First-principles data

compound & symmetry & case & method & result \\
\hline
MnFe2Pd2Ni7 & P-4m2 & Co substituting for Pd, 1 in 8 & DFT-r2SCAN & mean density of states in a window of roughly ±0.4 eV centred on E_F 0.534 states/eV per atom; spin polarisation in the vicinity of the Fermi level -47.53 %; net μ_spin per cell 65.18 μB; maximum site-projected spin moment 3.881 μB \\
Fe3MgC & Pm-3m, no. 221 & - & PBEsol+SOC & mean density of states in a window of roughly ±0.4 eV centred on E_F 0.863 states/eV per atom; maximum site-projected spin moment 1.424 μB; largest absolute orbital contribution to an atom's magnetic moment 0.078 μB \\